With revPBE, we obtain for the (1 0 0) surface of SnGeSi4 (Imm2, orthorhombic) (film thickness: 8.1 Å, termination: H) an ionisation energy of 4.43 eV.

Calculations on ordered Ge0.75Si0.25 (P3m1, trigonal) with DFT-PBEsol yield an a-axis lattice constant of 3.966 Å and a lattice parameter c of 13.01 Å.

Calculations on a sheet of W2MoS3Se3 (Cm) (2 layers) with r2SCAN+D3(BJ) yield an average nearest-neighbour interatomic distance of 2.441 Å, a height difference Δz between the highest and lowest atoms of 9.840 Å and an average interlayer spacing of 6.433 Å.

Calculations on v_{Mn}[0] in MnS (R-3m, rhombohedral) (28-atom host supercell) with DFT-PBEsol yield a mean outward relaxation of the nearest neighbours around the defect of 0.110 Å and a greatest distance moved by any host atom of 0.139 Å.

Calculations on the (11-20) surface of ordered Ga0.2Al0.8P (R3m, rhombohedral) (5.8 Å thick) with DFT-r2SCAN (remark: doubtful: it includes the strain energy of another functional's geometry) yield a specific surface energy of 1.09 J/m².

With r2SCAN+D3(BJ), we obtain for a neutral H interstitial in Li2Ca (Fd-3m) (24-atom cell) an electronic DOS in a window of about ±0.4 eV centered on the Fermi energy of 0.637 states/eV per atom.

Calculations on a neutral Al-on-Si antisite in Ba3Al2Si2 (Immm) (35-atom cell, from the pure elements) with DFT-PBE (remark: doubtful: it includes the strain energy of another functional's geometry) yield an E_form of 0.93 eV.

With PET-OMAD-S+D3(BJ) (machine-learned potential), we obtain for ordered Cd0.5Zn0.5Te (P3m1, trigonal) a formation enthalpy of -0.27 eV/atom.

Calculations on v_{N}[0] (site 2 of 6) in In2AlN3 (P3m1, trigonal) (48-atom simulation cell, with respect to the elemental phases) with DFT-r2SCAN yield an E_form of 3.69 eV.

With DFT-PBE, we obtain for a neutral Ir vacancy in IrO2 (P42/mnm) (24-atom cell) an electronic DOS in a window of about ±0.4 eV centered on the Fermi energy of 0.543 states/eV per atom.

Calculations on the (1 0 0) surface of LiAgSe (P2_1, monoclinic) (12.3 Å thick) with DFT-PBE yield an ionisation energy of 4.93 eV.

With DFT (LDA), we obtain for Br_{S} in 1T-SnS2 (+1.6% (0001) epitaxial strain, dopant fraction 1/18) a calculated largest energy gap near the Fermi level of 0.950 eV and a calculated energy of the lowest unoccupied state relative to the highest occupied state of 0.000 eV. Experiment gives SnS2 (P-3m1) a band gap of 2.2 eV (n-type).

With DFT-r2SCAN, we obtain for Nb_{Cu} in Cu (1 in every 27 substituted) an electronic DOS in a window of about ±0.4 eV centered on the Fermi energy of 0.424 states/eV per atom.

With PET-OMAD-S (machine-learned potential), we obtain for PbSnSSe (R3m, rhombohedral) a cell volume per atom of 26.0 Å^3/atom.

With DFT-r2SCAN, we obtain for the (11-20) surface of Ti2Pt2GeSi (R3m) (8.3 Å film) an average nearest-neighbour interatomic distance of 2.480 Å, a film thickness measured between the outermost atomic centers of 6.456 Å and a shortest interatomic distance of 2.397 Å.

Calculations on ordered In0.5Ga0.5P0.75As0.25 (R3m, rhombohedral) with DFT-r2SCAN yield an a-axis lattice constant of 4.046 Å and a lattice parameter c of 39.94 Å.

Calculations on C_{N} (next to 1 Hf, 1 Nb and 4 Zr) in Hf2Zr3NbN6 (P2/m, monoclinic) (1 in every 12 substituted) with DFT-PBEsol yield a ΔE_sub of 1.67 eV.

With vdW-DF-cx, we obtain for TiMoSi2 (P2_1/m, monoclinic) (remark: doubtful: it includes the strain energy of another functional's geometry) a formation enthalpy of -0.55 eV/atom.

With DFT (LDA), we obtain for v_{Ga}[0] in zinc-blende GaN (32-atom host supercell, N-rich regime) an E_form of 6.40 eV.

Calculations on Sn_{In} in InS (P6_3/mmc, hexagonal) (1 in every 16 substituted) with PBE+D3(BJ) yield an a-axis lattice constant of 3.886 Å, a lattice parameter c of 16.18 Å, an average distance from the impurity site to the 4 nearest atoms of 2.671 Å and a relative variation of the volume per atom of 0.830 %.

Calculations on Cs2HF (R-3m, rhombohedral) with DFT-PBEsol (remark: doubtful) yield a reciprocal of the direction-averaged inverse hole effective mass of 5.234 m₀.

With DFT-PBE, we obtain for LiAuAsCl (Pmmn, orthorhombic) (remark: doubtful: the k-mesh, or the interpolation on it, may be too coarse) an electronic DOS in a window of about ±0.2 eV centered on the Fermi energy of 0.166 states/eV per atom.

Calculations on ZrTiVN3 (P3m1, trigonal) with DFT-PBE yield an electronic DOS in a window of about ±0.4 eV centered on the Fermi energy of 0.549 states/eV per atom.

With DFT (LDA), we obtain for Cu2GeSe4 (I-42m) an electronic DOS in a window of about ±0.2 eV centered on the Fermi energy of 0.726 states/eV per atom.